Computed values

* NiIr2 (P-3m1), at the lattice parameters of RuIr2: optB88-vdW magnetization M 0.17 μ_B/atom
* Cu3V2O8 (P-1): optB86b-vdW magnetization M 0.22 μ_B/atom
* ilmenite-type MnNiO3 (R-3), biaxial ε∥ = -1%, (0001) plane: optB88-vdW+U magnetization M 0.20 μ_B/atom [experiment: unstrained MnNiO3 (ilmenite, R-3): saturation moment per atom = 0.14 μB (approximate, per formula unit)]
* YCrF6 (R-3), (0001) plane strained biaxially by -4.5%, remaining dimensions unchanged: DFT-PBEsol magnetization M 0.38 μ_B/atom